Simulation summary

At the r2SCAN with HSE06 band edges level, β-Ga2O3 (010) with a Ta2B overlayer (remark: this method failed its lab check) shows an n-type Schottky barrier of 0.40 eV and a p-type Schottky barrier of 3.78 eV. At the r2SCAN with HSE06 band edges level, Si (110) with an Ir2Si overlayer, with S segregated at the interface (remark: this method failed its lab check) shows an n-type Schottky barrier of 0.26 eV and a p-type Schottky barrier of 0.86 eV. According to r2SCAN with HSE06 band edges, ZnO (0001) with a MgY overlayer (remark: this method failed its lab check) has an n-type Schottky barrier of -0.09 eV and a p-type Schottky barrier of 2.59 eV. At the r2SCAN with HSE06 band edges level, AlN (0001) with a Nb3Pb overlayer (remark: this method failed its lab check) shows an n-type Schottky barrier of 2.51 eV and a p-type Schottky barrier of 3.10 eV. According to r2SCAN with HSE06 band edges, ZnTe (001) with a CaBi2 overlayer (remark: this method failed its lab check) has an n-type Schottky barrier of 0.29 eV and a p-type Schottky barrier of 1.67 eV. At the r2SCAN+rVV10 with HSE06 band edges level, I4/mmm In(101) on Pnma LaInO3(110) (remark: this method failed a lab check: a barrier's change between two metals on one substrate) shows an n-type Schottky barrier of 1.39 eV and a p-type Schottky barrier of 2.96 eV. According to r2SCAN+rVV10 with HSE06 band edges, the cubic NiAl (111)/monoclinic SrAl4O7 (100) interface (remark: this method failed a lab check: a barrier's change between two metals on one substrate) has an n-type Schottky barrier of 1.37 eV and a p-type Schottky barrier of 4.22 eV. According to r2SCAN with HSE06 band edges, PdGe on CdS(10-10) (remark: this method failed a lab check: a barrier's change between two contacts on one III–V crystal; this method failed a lab check: a barrier's change between two nitrides or other such compounds on Si or Ge) has an n-type Schottky barrier of 0.48 eV and a p-type Schottky barrier of 1.69 eV. At the r2SCAN+rVV10 with HSE06 band edges level, the IrO2 (110)–single-layer GaTe interface (remark: this method failed a lab check: a barrier's change between two contacts, against spectra) shows an n-type Schottky barrier of 1.253 eV and a p-type Schottky barrier of 0.869 eV. At the r2SCAN level, B impurity on a mixed (Ge,Si) site at the interface between CoSi2(001) and Si0.5Ge0.5(001) (1.62×10¹⁴ per cm²) (remark: another sort of site lies lower; the Fermi level reaches a band edge; an idealized interface; this method failed its lab check) shows an electron barrier height of 0.65 eV and a p-type SBH of -0.05 eV. According to r2SCAN+rVV10 with HSE06 band edges, the hexagonal SrPd5 (10-10)/cubic GaN (110) interface (remark: this method failed a lab check: a barrier's change between two metals on one substrate) has an n-type Schottky barrier of 1.41 eV and a p-type Schottky barrier of 1.59 eV. At the r2SCAN with hybrid band edges level, single-layer MoS2 covered by amorphous P2O5 (remark: a learned potential made the glass; this method failed its lab check) shows a conduction band offset (barrier for electrons) of 2.733 eV and a valence band offset (barrier for holes) of 4.087 eV. At the r2SCAN with hybrid band edges level, GaN covered by amorphous Al0.6Nb0.4O1.9 (remark: a learned potential made the glass; this method failed a lab check: barrier for electrons) shows a conduction band offset (barrier for electrons) of 1.515 eV. At the r2SCAN with HSE06 band edges level, GaN (0001) with a TiOs overlayer (remark: this method failed its lab check) shows an n-type Schottky barrier of 0.37 eV and a p-type Schottky barrier of 2.78 eV. At the r2SCAN with HSE06 band edges level, 6H-SiC (0001) with a Hf2Ga3 overlayer (remark: this method failed its lab check) shows an n-type Schottky barrier of 0.79 eV and a p-type Schottky barrier of 2.12 eV. According to r2SCAN+rVV10 with HSE06 band edges, Fd-3m PrMg2(111) on Fm-3m HfO2(111) (remark: this method failed a lab check: a barrier's change between two metals on one substrate; 4f levels left out) has an n-type Schottky barrier of 0.98 eV and a p-type Schottky barrier of 4.45 eV. At the r2SCAN+rVV10 with HSE06 band edges level, the hexagonal TaSi2 (10-10)/cubic SrSe (100) interface (remark: this method failed a lab check: a barrier's change between two metals on one substrate) shows an n-type Schottky barrier of 0.61 eV and a p-type Schottky barrier of 2.33 eV. At the r2SCAN+rVV10 with HSE06 band edges level, the monoclinic TaSb2 (001)/monoclinic PbTi3O7 (100) interface (remark: this method failed a lab check: a barrier's change between two metals on one substrate) shows an n-type Schottky barrier of 0.47 eV and a p-type Schottky barrier of 2.81 eV. According to r2SCAN+rVV10 with HSE06 band edges, the fluorite-type NiSi2 (110)/tetragonal MgF2 (110) interface (remark: this method failed a lab check: a barrier's change between two metals on one substrate) has an n-type Schottky barrier of 2.70 eV and a p-type Schottky barrier of 6.93 eV. At the r2SCAN+rVV10 with HSE06 band edges level, the cubic MgAg (110)/TiO2 (101) [I4_1/amd] interface (remark: this method failed a lab check: a barrier's change between two metals on one substrate) shows an n-type Schottky barrier of 0.06 eV and a p-type Schottky barrier of 3.53 eV. According to r2SCAN+rVV10 with HSE06 band edges, the hexagonal VP (10-10)/orthorhombic Ba3P4 (100) interface (remark: this method failed a lab check: a barrier's change between two metals on one substrate) has an n-type Schottky barrier of 0.22 eV and a p-type Schottky barrier of 0.85 eV. At the r2SCAN+rVV10 with HSE06 band edges level, the monoclinic Sr2Ru3O10 (110)/orthorhombic Ba3P4 (100) interface (remark: this method failed a lab check: a barrier's change between two metals on one substrate) shows an n-type Schottky barrier of 0.73 eV and a p-type Schottky barrier of 0.34 eV. At the r2SCAN+rVV10 with HSE06 band edges level, the hexagonal PtSb (10-11)/orthorhombic Ba2PdF6 (100) interface (remark: this method failed a lab check: a barrier's change between two metals on one substrate) shows an n-type Schottky barrier of 0.99 eV and a p-type Schottky barrier of 3.03 eV. According to r2SCAN+rVV10 with HSE06 band edges, CoAl (110) in contact with ZnO (11−20) has an n-type Schottky barrier of 0.10 eV. At the r2SCAN with HSE06 band edges level, Si (111) with a TaB2 overlayer (remark: this method failed its lab check) shows an n-type Schottky barrier of 0.50 eV and a p-type Schottky barrier of 0.62 eV. According to r2SCAN+rVV10 with HSE06 band edges, the orthorhombic ZrSi (001)/pyrochlore Lu2Sn2O7 (110) interface (remark: this method failed a lab check: a barrier's change between two metals on one substrate) has an n-type Schottky barrier of 0.24 eV and a p-type Schottky barrier of 4.22 eV. At the r2SCAN with HSE06 band edges level, N-terminated diamond (111) with a Ti2Ga3 overlayer (remark: this method failed its lab check) shows an n-type Schottky barrier of 0.85 eV and a p-type Schottky barrier of 4.45 eV. At the r2SCAN with hybrid band edges level, 4H-SiC covered by amorphous Si0.8B0.2O1.9 (remark: a learned potential made the glass; this method failed a lab check: barrier for electrons) shows a conduction band offset (barrier for electrons) of 3.408 eV. According to r2SCAN with hybrid band edges, 4H-SiC covered by amorphous B0.7Al0.3O1.5 (remark: a learned potential made the glass; this method failed a lab check: barrier for electrons) has a conduction band offset (barrier for electrons) of 2.693 eV. According to r2SCAN+rVV10 with HSE06 band edges, the orthorhombic ScSi (010)/cubic Cs2PtCl6 (111) interface (remark: this method failed a lab check: a barrier's change between two metals on one substrate) has an n-type Schottky barrier of 1.71 eV and a p-type Schottky barrier of 1.44 eV. At the r2SCAN with hybrid band edges level, 4H-SiC covered by amorphous ZrN0.52O1.22 (remark: a learned potential made the glass; this method failed a lab check: barrier for electrons) shows a conduction band offset (barrier for electrons) of -0.39 eV. At the r2SCAN with HSE06 band edges level, ZrPd3 on 6H-SiC(000-1) (remark: this method failed its lab check) shows an n-type Schottky barrier of 1.09 eV and a p-type Schottky barrier of 1.81 eV.